Task: estimate the r2SCAN+rVV10//rev-vdW-DF2 result for the (111) TiSi surface (Pnma, orthorhombic) (outer planes as cut: Si/Ti/Si/Ti at depths of 0.0/0.6/0.8/1.0 Å, axes: 6.5 × 3.6 × 5.0 Å) (remark: not checked against measurements).
Answer: surface energy 2.19 J m-2

Q: What does HSE06 ΔSCF on r2SCAN geometries give for a zinc substitutional on aluminum next to a nitrogen vacancy (ZnAl–VN) in AlN (charge 0, atom: N with 3 Al at 1.85 to 1.86 Å and 1 Zn at 2.02 Å, 2.0 Å from the defect) (remark: such values missed their lab check)?
A: The N 1s XPS chemical shift relative to the defect-free host is -0.54 eV.

Q: What does r2SCAN+rVV10 give for La-doped ferroelectric orthorhombic HfO₂ (Pca2_1) with 12.5% of the cations substituted, the dopants clustered on neighboring sites and charge-compensating vacancies on 3.12% of the O sites (stress-free, Hf28La4O62 cell) (remark: the polar phase is strongly distorted)?
A: The effective coordination number of lanthanum is 6.5, the average first-shell bond length of La is 2.403 angstrom, the effective coordination number of hafnium is 6.4, the average first-shell bond length of Hf is 2.126 angstrom, the effective coordination number of oxygen is 3.2 and the average first-shell bond length of O is 2.138 angstrom.

Q: What does r2SCAN + a Boltzmann size-effect model give for gamma AlTi ((101) top surface, current in that plane and perpendicular to [010], single crystal with fully diffuse surfaces) (remark: not checked against measurements; its bulk resistivity comes from a calculation that missed its lab check)?
A: The 295 K resistivity of a square nanowire, 5 nm × 5 nm cross-section is 44.0 μΩ cm, the 295 K resistivity of a square nanowire, 10 nm × 10 nm cross-section is 32.2 μΩ cm and the 295 K resistivity of a square nanowire, 20 nm × 20 nm cross-section is 26.2 μΩ cm.

Task: estimate the CCSD(T)-corrected RPA+rSE//r2SCAN+rVV10 result for ZrCl₄/α-cristobalite SiO₂(101), single-silanol density 4.9 nm⁻² (coverage 0.61 per nm², intact) (remark: not checked against measurements).
Answer: adsorption energy, negative when adsorption is favourable -1.01 eV

Q: What does rev-vdW-DF2//r2SCAN+rVV10 give for the reaction Hthd → thd* + H* (by O-H scission; Hthd = 2,2,6,6-tetramethyl-3,5-heptanedione (enol)) on bare (110) face of molybdenum (1.54 nm² cell) (remark: not checked against measurements)?
A: The reaction energy from the separated reactants to the adsorbed products is -4.02 eV.

Q: What does r2SCAN give for an O atom (neighbours Zn at 1.97 Å (which has 4 O), Zn at 2.01 Å (4 O), Zn at 2.01 Å (4 O), Zn at 2.07 Å (4 O); 2.76 Å from the defect) at interstitial H (charge -1; as H on metal; nearest metals Zn at 1.6 Å, Zn at 1.9 Å, In at 2.7 Å, Zn at 2.9 Å and Zn at 2.9 Å) in a-InZnO (In:Zn = 1:3) (remark: not checked against measurements; a learned potential made the glass; usually not the lowest form at this charge; includes a lasting rearrangement of the glass; without the cell's charged background, about 0.2 eV higher per unit of positive charge; with the core hole its sign may differ)?
A: The O 1s binding energy shift without final-state effects, relative to the O average in the defect-free film is -0.40 eV and the O 1s binding energy shift without final-state effects, relative to the same atom in the absence of the defect is -0.51 eV.

Q: What does LDA give for t-ZrO₂ (space group P42/nmc) co-doped with 12.5% La and 6.25% Ti on cation sites plus 3.12% compensating V_O per O site (stress-free, one quasi-random Zr26La4Ti2O62 cell) (remark: the same calculation in r2SCAN+rVV10 missed its lab check; the tetragonal cell is distorted, and is tetragonal only on average)?
A: The mean static k value at fixed strain is 33.8, the smallest principal component of the clamped static dielectric tensor is 28.7, the intermediate principal static κ at fixed strain is 34.7 and the largest eigenvalue of the static dielectric tensor at fixed strain is 38.1.